r2SCAN+rVV10 predicts that the band of the Si-O stretch of O bonded to Hf and Si (mixed with the Hf-O stretch of O bonded to Hf and Si; motion of the slab's own bonds; one mode per cell) at the reacting site before the step O-H* + O-HfBr3* → (O)2HfBr2* + HBr (earlier: HfBr4 binds at O-H and loses Br as HBr) on amorphous SiO2 with 4.1 OH per nm² (1.5 nm² cell) (remark: not checked against measurements; one small patch, and a learned potential made the glass) has an infrared intensity per cell for polarization perpendicular to the surface of 360 km/mol.